Computed values

According to DFT (r2SCAN), the complex formed by a Ti atom occupying a Si lattice site and an O atom occupying a C lattice site in 4H-silicon carbide (4H structure, charge state 0, at the carbon site coordinated by 4 Si at 1.88 to 1.90 Å and the silicon site coordinated by 4 C at 1.88 to 1.89 Å) (remark: such values missed their lab check; the ground state's spin is unsure) has a C 1s E$_B$(defective) − E$_B$(pristine) in the initial-state picture for an atom 3.3 Å from the defect centre of -0.05 eV, an initial-state chemical shift of the Si 2p binding energy with respect to the defect-free host, averaged over 2 atoms located 3.5 Å from the center of the defect of -0.01 eV, an initial-state chemical shift of the C 1s binding energy with respect to the defect-free host, averaged over 2 atoms located 3.7 Å from the center of the defect of 0.08 eV and a Si 2p E$_B$(defective) − E$_B$(pristine) in the initial-state picture for an atom 3.7 Å from the defect centre of 0.06 eV.